Calculated properties

Compound & Symmetry & Case & Theory & Remark & Result \\
\hline
monoclinic (P21/c) HfO2 with Ba on 3.12% of the cation sites and Ta on 6.25% of the cation sites & - & stress-free, one quasi-random Hf29Ta2BaO64 cell & DFT-LDA & not checked against measurements & theoretical band gap (counting any defect levels) 3.32 eV \\
CdTe & - & germanium replacing tellurium (Ge$_\text{Te}$) & DD-RSH-CAM & - & distance from the Ge atom to its nearest neighbour, Te (charge +4) 2.78 Å; displacement of the Ge atom from the lattice site (charge +4) 2.63 Å; distance from the Ge atom to its nearest neighbour, Cd (charge +2) 2.53 Å; displacement of the Ge atom from the lattice site (charge +2) 1.99 Å; distance from the Ge atom to its nearest neighbour, Cd (charge 0) 2.61 Å; displacement of the Ge atom from the lattice site (charge 0) 0.80 Å \\
chlorinated α-Al2O3(0001), with 5.1 terminal Cl and 5.1 bridging OH per nm² & - & N atom (in C4H12NSi; bonded to 2 C and Si, and to Al of the surface) of the adsorbed product of the step O-H* + SiH2(NEt2)2 → O-SiH2(NEt2)* + HNEt2, coverage 0.73 per nm² & HSE06 ΔSCF on r2SCAN+rVV10 geometries & not checked against measurements; the product may have lower forms & core-level N 1s binding-energy shift (relative to N bonded to 2 C and Si in gaseous SiH2(NEt2)2) 1.84 eV \\
InSb (F-43m) at a substitutional Si doping level of 2.3×10²⁰ cm⁻³ (Sb-site dopant fraction x = 1.56%) & - & periodic array of neutral dopants, at the undoped r2SCAN+rVV10 lattice & r2SCAN meta-GGA & not checked against measurements & change from spin-orbit coupling in the Fermi level's depth in the band (undoped host with as many holes in rigid bands) 0.124 eV \\
bare β-Si3N4(0001) & - & C atom (in C5H7O2; bonded to 3 H and C; one of 2 alike) of reacted acetylacetone (enol) (split into C5H7O2 (on N and Si) and H (on N)), coverage 0.67 per nm² & PBEsol ΔSCF on r2SCAN+rVV10 geometries & not checked against measurements; the surface is metastable, as it has a lower form; other products may be lower & core-level C 1s binding-energy shift (relative to C bonded to 3 H and C in gaseous Hacac, a mean over 2 such atoms) -0.93 eV \\
oxidation of the Ge–H bond in the germanium cluster model Ge(GeH$_{3}$)$_{3}$-H by ClO⁻ in water & - & 3 further explicit waters, etchant at 1 mol/L, one-step oxidation & ωB97M-V/C-PCM//B3LYP-D4 & this method missed its lab check; the change with temperature is unreliable; B3LYP-D4 and ωB97M-V disagree, so the saddle may be misplaced; only the oxidant's O transfer was searched, and its Cl transfer may be much faster; ωB97M-V's barriers for Ge and SiGe are far above those from measured etch rates & log10 of the Eyring rate per bond in s⁻¹ (80 °C, 1 mol/L of etchant) -5.5 \\
the reaction Al(CH3CH(CH2)CH3)3* + CuI* → Al(CH3CH(CH2)CH3)3I* + Cu* on Al/Cu-terminated θ-CuAl2(101) & - & - & r2SCAN+rVV10//rev-vdW-DF2 & this method puts whole depositions too far uphill & reaction energy (each species adsorbed separately) 0.17 eV \\
Ta$_{3}$N$_{5}$ with an amorphous structure & - & reaction Ta-N + CH3OH → Ta-OCH3 + H-N of one molecule with one Ta-N bond, lowest found in a search over such bonds & PBE0-D3(BJ) on r2SCAN+rVV10 geometries & barely checked against measurements; a learned potential made the glass; probably about 0.2 eV too low, to judge by coupled cluster on molecules; the search is unsure in glasses with a metal; the molecule may have easier ways to react; the attacked bond doesn't fully break & transition-state energy (relative to the free gas and the empty glass) 0.86 eV \\
enol Hhfac adsorbed on bare GaN(10-10) & - & coverage 1.01 per nm², reacted: split into C5HO2F6 (on Ga and N) and H (on N), 1 O-H bond opened & RPBE-D3//r2SCAN+rVV10 & not checked against measurements; other products may be lower & reactive adsorption energy from the gas (negative if exothermic) -3.16 eV \\
monoclinic HfO$_{2}$ & P2$_{1}$/c, no. 14 & defect pair of lanthanum replacing hafnium and tantalum replacing hafnium (La$_\text{Hf}$–Ta$_\text{Hf}$), in its lowest form at each charge & r2SCAN meta-GGA & the supercell may bias an open shell's anisotropy; not checked against measurements & slope of the formation energy with tensile biaxial strain in the (001) plane (charge -1, Fermi level at the valence band top) -250 meV/%; slope of the formation energy with tensile strain under uniaxial stress along [100] (charge -1, Fermi level at the valence band top) -116 meV/% \\
an O vacancy near the interface of monoclinic ZrO2(001) on amorphous SiO2 & - & 6.2 Å into the amorphous SiO2 from interface 2, at a site bonded to 2 Si & r2SCAN meta-GGA & one site in one model; includes a wider rearrangement of the stack; not converged with the cell's size; the same calculation in HSE06 missed its lab check & effective correlation energy U (charge +1) -0.87 eV \\
gas-phase abstraction Ir(acac)(cod) + CH3 → Ir(CH3C(O)CHC(CH2)O)(cod) + CH4 & - & acac: acetylacetonate, cod: 1,5-cyclooctadiene & PW6B95-D3(BJ)//ωB97X-D3(BJ) & the same calculation in ωB97M-V missed its lab check on activation energies & activation enthalpy at 298 K (from separated reactants, doublet path) 27.9 kJ/mol \\